Computed values

Task: estimate the harmonic transition-state theory on RPBE//rev-vdW-DF2 result for the Si3H8* + I* → SiH3SiH2SiH2* + HI* step on Si-terminated Mo3Si(110) bearing an I precoverage of 5.9 atoms per nm² (surface cell area 1.35 nm²) (remark: the layer rearranges into a higher form than its reference, and a lower one may exist).
Answer: 300 °C reverse rate constant per site at unit coverages, log10(k/s⁻¹) -6.0

Task: estimate the harmonic transition-state theory on rev-vdW-DF2 result for CH3NH* → CH2NH* + H* on the Al-terminated Ni2Al3(10-11) surface (remark: this method missed its lab check on barriers; the barrier may be too low, as DFT didn't follow the whole path).
Answer: log10 kf(200 °C) in s⁻¹ 0.1, log10 kf(300 °C) in s⁻¹ 2.4, log10 kf(400 °C) in s⁻¹ 4.0 and 300 °C reverse rate constant per site at unit coverages, log10(k/s⁻¹) 1.9

Task: estimate the DD-r2SCAN result for a defect pair of the As vacancy and Te replacing As in zinc-blende AlAs in F-43m, #216 (ground-state configuration in each charge state) (remark: the pair may not be bound; not checked against measurements).
Answer: ε(2+/0) − Ev 1.03 eV, shift per unit pressure of the (+2/0) defect level measured from the valence band edge, ET − EV -49 meV/GPa and pressure derivative of the (+2/0) level depth below the conduction-band minimum 30 meV/GPa

Q: What does r2SCAN meta-GGA give for K replacing Ga in beta-Ga2O3 (gallium site having 6 oxygen neighbours, mean distance 2.00 Å, excess of spin-up over spin-down worth 1 μB at charge +1 and 0 μB at charge 0) (remark: the same atoms are lower as another defect; the host also self-traps holes; such energies were too low in their lab check)?
A: The vertical photoionization energy for hole emission from charge state +1 is 1.47 eV.

Q: What does RPBE give for a single Ti adatom at an A step (with a square microfacet) of Au(111) (remark: the same calculation in r2SCAN+rVV10 missed its lab check on barriers; a lower route may have been missed; the adatom is metastable, as it's lower once it enters or rearranges the surface; it may sink or react before it hops)?
A: The activation energy for adatom hopping on the upper terrace is 0.087 eV, the hopping barrier for interlayer transport down the step, measured from the upper-edge site is 0.607 eV and the additional step-edge barrier for hopping down, taken as descent saddle energy minus terrace saddle energy is 0.520 eV.

Task: estimate the rev-vdW-DF2 result for AlEt3 adsorbed on θ-TaN(0001), with a full layer of NH in the places of the next N (1.12 intact molecules per nm²) (remark: not checked against measurements; an idealized termination; counts from the monomer, though the vapour can be largely dimers).
Answer: binding energy to the surface (negative if bound) -0.80 eV

Q: What does RPBE give for a single Nb adatom at a square-microfacet (A-type) step on the Ni(111) surface (remark: the same calculation in r2SCAN+rVV10 missed its lab check on metal adatoms; the adatom is metastable, as it's lower once it enters or rearranges the surface)?
A: The adatom adsorption energy at the lower step edge, referenced to the isolated atom (negative if bound) is -6.211 eV.

Q: What does r2SCAN meta-GGA give for an O atom (bonded to 1 In, 1 Ga and 1 Zn; 2.56 Å from the defect) at an O vacancy holding one H (charge -1; as H on metal; the missing O was bonded to 2 Ga and 1 Zn; nearest metals Ga at 1.4 Å, Zn at 1.9 Å, Ga at 2.3 Å, Ga at 3.0 Å and Zn at 3.4 Å) in amorphous InGaZnO4 (remark: not checked against measurements; a learned potential made the glass; it may ionize in a larger cell; metals trap two of the electrons, and in HSE06 such forms are almost never as stable as charge +1; without the cell's charged background, about 0.2 eV higher per unit of positive charge; with the core hole its sign may differ)?
A: The initial-state O 1s core-level shift (CLS) from the mean O binding energy in the defect-free film is -0.41 eV and the initial-state contribution to the O 1s binding energy shift, referenced to the same atom with no defect present is -0.24 eV.

Q: What does r2SCAN meta-GGA give for an O atom (bonded to 1 In and 3 Zn; 3.11 Å from the defect) at an O vacancy holding two H (charge +2; as one H on metal and a hydroxyl; the missing O was bonded to 1 In, 1 Ga and 2 Zn; nearest metals Zn at 2.0 Å, Zn at 2.0 Å, In at 2.2 Å, Ga at 2.4 Å and Zn at 3.4 Å) in amorphous In-Ga-Zn oxide (In:Ga:Zn = 1:1:2) (remark: not checked against measurements; a learned potential made the glass; without the cell's charged background, about 0.2 eV higher per unit of positive charge; with the core hole its sign may differ)?
A: The initial-state O 1s core-level shift (CLS) from the mean O binding energy in the defect-free film is -0.12 eV and the initial-state contribution to the O 1s binding energy shift, referenced to the same atom with no defect present is 0.16 eV.

Q: What does r2SCAN meta-GGA give for a Zn atom (with a share of the trapped electrons; neighbours O at 1.94, 2.00 and 2.09 Å; nearest metal Ga at 2.40 Å; 4.02 Å from the defect) at interstitial H (charge -1; as a hydroxyl; nearest metals Zn at 2.2 Å, Zn at 2.4 Å, Zn at 2.5 Å, Zn at 2.6 Å and Zn at 2.7 Å) in a-GaZnO (Ga:Zn = 1:2) (remark: a learned potential made the glass; metals trap two of the electrons, and in HSE06 such forms are almost never as stable as charge +1; includes a lasting rearrangement of the glass)?
A: The additional s electron count in the atom's sphere compared with its defect-free value is 0.11.

Task: estimate the HSE06 ΔSCF on r2SCAN+rVV10 geometries result for an N atom (in H5N2Si; bonded to 2 H and N; accepting an H bond from O, donating an H bond to O) of the adsorbed product of the step O-SiH3* + N2H4 → O-SiH2(NHNH2)* + H2 (earlier: SiH3(NiPr2) binds at O-H and loses NiPr2 as HNiPr2) on low-cristobalite SiO2 (101) facet terminated by single silanols at 4.9/nm² (adsorption density 0.61 nm⁻²) (remark: not checked against measurements; the product may have lower forms).
Answer: N 1s binding energy shift relative to N bonded to 2 H and N in gas-phase N2H4 0.33 eV

Task: estimate the optB88-vdW//rev-vdW-DF2 result for splitting of HCOOH* into HCO* and OH* on the (0001) face of ruthenium with preadsorbed oxygen at 9.8 × 10¹⁴ cm⁻² (surface cell area 1.02 nm²) (remark: the same calculation in rev-vdW-DF2 missed its lab check on clean surfaces' barriers; the barrier may be too high, as the path starts above the reactants' lowest state; the layer rearranges into a higher form than its reference, and a lower one may exist; any barrier to entering the layer is left out).
Answer: transition-state energy relative to the gas-phase reactant -0.09 eV

Task: estimate the HSE06 ΔSCF on r2SCAN geometries result for an O atom (neighbours Zn at 1.95 Å (which has 4 O), In at 2.11 Å (6 O), In at 2.14 Å (6 O); 3.74 Å from the defect) at an O vacancy with one H 2.7 Å away (charge -1; as H on metal; the missing O was bonded to 4 Zn; the metals nearest to the vacant site are Zn at 1.6 Å, Zn at 1.7 Å, Zn at 1.7 Å, Zn at 2.8 Å and Zn at 3.1 Å) in a-InZnO (In:Zn = 1:5) (remark: not checked against measurements; a learned potential made the glass; metals trap two of the electrons, and in HSE06 such forms are almost never as stable as charge +1; without the cell's charged background, about 0.2 eV higher per unit of positive charge).
Answer: O 1s chemical shift in binding energy, referenced to the average of all O sites in the defect-free film -0.55 eV

Task: estimate the PBEsol on HSE06 geometries result for Pt on Si's site next to interstitial Na in diamond cubic Si in Fd-3m (charge 0, spin 1/2, about C1 symmetry, nucleus: Si with 4 Si at 2.33 to 2.36 Å, 3.96 Å from the atom with the most spin) (remark: the ground state is unsure).
Answer: integrated spin magnetization in the atom's Voronoi volume 0.028 electrons

Q: What does r2SCAN meta-GGA give for a defect pair of Li replacing Al and Li replacing Al in wurtzite AlN in P63mc, #186 (ground-state configuration in each charge state) (remark: the pair may not be bound; not checked against measurements)?
A: The relaxation volume in charge state -3 with the Fermi level at the valence band maximum is 7.8 Å3, the Ω_rel for q = -3 with EF at the conduction-band minimum is -12.5 Å3, the biaxial strain coefficient of the formation energy ((001) plane, tensile strain positive) in charge state -3, Fermi energy at the valence-band maximum is -538 meV/%, the strain derivative of the defect formation energy for uniaxial stress along [100] (tensile strain positive), charge state -3, EF at the VBM, minimum over defect orientations is -195 meV/% and the strain coefficient of the formation energy (tension positive) for uniaxial loading along [100] with free lateral relaxation, most positive over orientations, charge -3, Fermi level at EV is -190 meV/%.

Task: estimate the DFT (PBEsol) result for silicon atoms randomly occupying zirconium lattice sites in cubic ZrN in Fm-3m, #225 (5.8 defects per 100 lattice sites, i.e. 12% of the Zr sublattice).
Answer: typical Si–Si nearest-neighbor distance 2.99 Å, typical shortest Si–Zr distance for each Si atom 2.97 Å, typical shortest Si–N distance for each Si atom 1.82 Å, typical Zr–Zr nearest-neighbor distance 3.15 Å, typical shortest Zr–N distance for each Zr atom 2.24 Å and typical N–N nearest-neighbor distance 2.95 Å